{"formula": "adsorbed layer of O atoms on Al/Co-terminated CoAl(110)", "case": "lateral cell area: 0.91 nm²", "xc": "RPBE//rev-vdW-DF2", "remark": "not checked against measurements; the surface itself rearranges; at best metastable in rev-vdW-DF2; lies above a mixture of thinner and denser layers in rev-vdW-DF2", "average formation energy per adsorbate at a coverage of 14.3 nm⁻², relative to gas-phase O2 [eV]": -2.63}